DFT results

Formula & Symmetry & Case & Method & Remark & Result \\
\hline
rhombohedral K$_{2}$RbYI$_{6}$ (potassium rubidium yttrium iodide) & R3, no. 146 & - & DFT (PBEsol) & without LO-TO splitting & highest optical phonon frequency at Γ 159 cm⁻¹ \\
GaBiS4 & Cmmm & - & HISS & doubtful: it relaxed to a cell whose proportions differ from the given one's by over 8% & average volume per atom 22.7 Å3/atom \\
cubic LiCaCoH$_{6}$ (lithium calcium cobalt hydride) & F$\bar{4}$3m, no. 216 & ε$_{biax}$ = -1% in the (110) plane & hybrid DFT (HSE06) & - & computed energy gap 4.45 eV \\
trigonal O$_{6}$PbRuTe & P312, no. 149 & ε$_{biax}$ = -1% in the (0001) plane & hybrid DFT (HSE06) & without LO-TO splitting & highest optical phonon frequency at Γ 684 cm⁻¹ \\